Computed values

| Crystal | Symmetry | Case | Theory | Remark | Result | experiment |
|---|---|---|---|---|---|---|
| MoSe2 (molybdenum(IV) selenide) | #11 | - | vdW-DF | doubtful: it includes the strain energy of another functional's geometry | formation energy per atom -0.46 eV/atom | MoSe2 (P63/mmc): formation enthalpy -234.4 kJ/mol (298 K, fluorine combustion calorimetry) |
| α-calcium metal (110) surface | - | 7.8 Å thick film | DFT-PBEsol | - | work function Φ 2.47 eV | Ca (Fm-3m): work function 2.76 eV (thermionic) |
| ordered W0.5Mo0.5GeSi (110) surface | #12 | 9.0 Å thick film | DFT-PBEsol | - | specific surface energy 2.07 J/m^2 | - |
| Cd2AsCl | #156 | - | DFT-PBE | doubtful | elastic stiffness coefficient c44 5.20 GPa; Hill-averaged Poisson ratio 0.394; speed of sound (longitudinal, polycrystalline) 2.652 km s⁻¹; S-wave velocity of the polycrystalline material 1.107 km s⁻¹; Debye temperature derived from elastic moduli 118.5 K | - |
| PbNi3SnS2 | #166 | Cu on the Pb site (Cu_{Pb}), 1 out of 4 | DFT-PBE | - | lattice parameter a 5.481 Å; c-axis lattice parameter 13.73 Å; mean distance between the dopant and its 6 nearest neighbours 2.698 Å; change in average atomic volume -3.475 % | - |
| rosiaite-type strontium metaantimonate (10-11) surface | - | 3.5 Å thick film | DFT (LDA) | - | valence band maximum below the vacuum level 6.64 eV | - |
| SnSi2Ge3 | #44 | - | DFT-PBEsol | without LO-TO splitting | maximum zone-center phonon frequency (no LO-TO splitting) 400 cm^-1 | - |
| ordered In0.5Al0.5S0.5Te0.5 | #5 | - | rVV10 | - | calculated electronic band gap 0.50 eV | - |
| beta-elemental tin (110) surface | - | 10.3 Å thick film | DFT-PBEsol | doubtful | density of states within about 0.2 eV of the Fermi energy 0.624 states/eV per atom | - |
| La8Te | #189 | neutral La vacancy (V_{La}) (13-fold site), 27-atom simulation cell, Te-rich chemical potentials | SevenNet-0 (machine-learned potential) | - | defect formation energy 0.26 eV | - |
| GaAl2P3 | #1 | - | TPSS | - | calculated largest E_g near the Fermi energy 1.849 eV; calculated HOMO-LUMO gap 1.849 eV | - |
| orthorhombic perovskite barium hafnium sulfide | - | - | rev-vdW-DF2 | - | electron effective mass m* 0.28 m_e | - |
| InGa5P6 | Cm | neutral Ga vacancy (site 3 of 3), 36-atom cell | DFT-PBEsol | - | mean outward NN displacement Δr around the defect -0.167 Å; maximum host-atom displacement 0.312 Å | - |
| Sn5S7Se3 | Cm | sheet, 1 layer | optB88-vdW | doubtful: it includes the strain energy of another functional's geometry | formation energy per atom -0.30 eV/atom | - |
| B2 ruthenium monoaluminide (110) surface | #221 | 10.5 Å thick film | DFT-PBE | doubtful: it includes the strain energy of another functional's geometry | specific surface energy 2.25 J/m^2 | - |
| MoS2 (moly disulfide) | - | two-dimensional structure | DFT (LDA) | - | valence band maximum below the vacuum level 6.15 eV | - |
| GeSi5 | #10 | - | DFT-PBEsol | - | lattice parameter a 5.462 Å; unit-cell parameter b 3.874 Å; c-axis lattice parameter 11.60 Å | - |
| AlB2-type scandium diboride (11-20) surface | - | 4.7 Å thick film | DFT-PBEsol | - | average nearest-neighbor distance ⟨d_NN⟩ 1.960 Å; film thickness (nucleus to nucleus) 3.324 Å; smallest interatomic separation 1.665 Å | - |
| CuSnS2 | #99 | two-dimensional structure, N = 5 layers | DFT (LDA) | doubtful | work function Φ 5.83 eV | - |
| ordered MgSn0.5Si0.5N2 | #82 | - | DFT-PBE | without LO-TO splitting | maximum zone-center phonon frequency (no LO-TO splitting) 749 cm^-1 | - |
| Ga2AlPAs2 | #8 | - | DFT-r2SCAN | - | smallest interatomic separation 2.365 Å | - |
| L12 TiPt3 | Pm-3m | - | DFT-PBEsol | doubtful | density of states within about 0.4 eV of the Fermi energy 0.564 states/eV per atom | - |
| 2H-plumbous iodide | - | two-dimensional structure, N = 3 layers | DFT (LDA) | - | electron affinity χ 4.27 eV | - |
| Ti2NbVSi8 | #21 | - | SCAN | doubtful: it includes the strain energy of another functional's geometry | formation energy per atom -0.49 eV/atom | - |